Ti5Al2N3 (titanium aluminum nitride) (space group R-3m, No. 166), neutral titanium self-interstitial, 40-atom supercell, elemental reference states | PET-OMat-S (machine-learned potential) | ΔE_f: 3.80 eV
TiIrGe (titanium iridium germanide) (space group P63/mmc, No. 194) | r2SCAN | a-axis lattice constant: 4.337 Å | lattice parameter c: 5.458 Å
PtAu8Ag6 intermetallic (space group R-3, No. 148), (10-11) facet, 11.7 Å thick | EAM (force field) | surface formation energy: 1.02 J m⁻²
Ti2Ni3CuAl2 (space group P3m1), Pd substituting for Ni (next to 3 Al, 1 Cu, 3 Ni and 4 Ti), 1 in 12 | HISS | electronic DOS in a window of about ±0.4 eV centered on the Fermi energy: 0.334 states/eV per atom
P4N6O (space group Pnnm, No. 58), selenium incorporated on the nitrogen sublattice (3-fold site), sublattice concentration 1/24 | PBEsol | computed largest eigenvalue gap in the neighborhood of the Fermi level: 1.993 eV | computed occupied-unoccupied gap: 0.104 eV
Ti2Ni3Cu3 intermetallic (space group R32, No. 155), neutral nickel antisite on the copper site, supercell of 32 atoms | r2SCAN | largest displacement of a host atom: 0.054 Å
GeSiCSn (space group Pm), neutral Sn vacancy (site 2 of 2), 32-atom cell, from the pure elements | r2SCAN | ΔE_f: 0.51 eV
Au6CuAl2 (space group Fmmm), (001) surface, 6.2 Å film | PBEsol | surface formation energy: 1.18 J m⁻²
Y2NiIn (space group P4/mmm), (110) surface, 9.6 Å film | HSE06 (remark: doubtful) | electronic DOS in a window of about ±0.2 eV centered on the Fermi energy: 0.454 states/eV per atom
M-type lutetium orthotantalate (space group C2/c, No. 15), tellurium incorporated on the tantalum sublattice, sublattice concentration 1/4 | PBEsol | energy of substitution: 7.51 eV
C15 TaCo2, vanadium incorporated on the cobalt sublattice, sublattice concentration 1/16 | PBEsol | electronic DOS in a window of about ±0.4 eV centered on the Fermi energy: 1.334 states/eV per atom | cell spin magnetic moment: 0.006 Bohr magnetons | highest spin magnetic moment among all atomic sites: 0.001 Bohr magnetons
Zr4N3 (space group I4/mmm), neutral C interstitial, 35-atom cell, N-rich | r2SCAN | ΔE_f: -2.80 eV